DFT results

hybrid DFT (HSE06) gives SnPb3S4 (No. 166) (-1.2% biaxial strain in the (0001) plane) a calculated direct gap E_g,dir of 0.458 eV, an energy difference ΔE with respect to the unstrained lattice of 2.069 meV per atom and a half-trace of the in-plane stress tensor (compression negative) of -1.070 GPa. r2SCAN+D3(BJ)-ATM predicts that V2InLuO8 (No. 82) has a static ε_r of 17.5.